{"compound": "CsScS2 (cesium scandium sulfide)", "space_group": "No. 166", "method": "BLYP", "mean atomic volume [A^3/atom]": 27.7}
{"compound": "H2I4KRb", "space_group": "No. 97", "method": "r2SCAN+D3(BJ)-ATM", "me* [m0]": 0.74}
{"compound": "ScCd3AlO6 (scandium cadmium aluminum oxide)", "space_group": "No. 160", "method": "DFT-PBEsol", "mh* (harmonic average over directions) [m0]": 3.388, "Hill shear modulus [GPa]": 28.19, "Hill-averaged Young's modulus [GPa]": 79.14, "second-order elastic constant C11 [GPa]": 172.9, "second-order elastic constant C12 [GPa]": 103.8}
{"compound": "SnGeC6", "space_group": "P3m1", "method": "PET-MAD-S 1.6 (machine-learned potential)", "second-order elastic constant C44 [GPa]": 123.6, "Poisson's ratio νH in the Hill approximation": 0.270, "longitudinal wave velocity of the polycrystalline aggregate [km/s]": 7.837, "shear sound speed (polycrystalline) [km/s]": 4.401, "elastic-constant Debye temperature TD [K]": 682.8}
{"compound": "CsNaIn2Br4", "space_group": "P2/m", "method": "MACE-MPA-0 (machine-learned potential)", "bulk modulus K [GPa]": 14}
{"compound": "CuHg2AlS4", "space_group": "I-4", "method": "DFT-HSE06", "calculated minimum direct energy gap [eV]": 1.378}
{"compound": "Hf-Cu compound Hf2Cu", "space_group": "No. 123", "method": "DFT-r2SCAN", "calculated bandgap energy [eV]": 0.00}
{"compound": "HgS2Se2Zn3", "space_group": "No. 160", "method": "SevenNet-0 (machine-learned potential)", "E_form [eV per atom]": -0.58}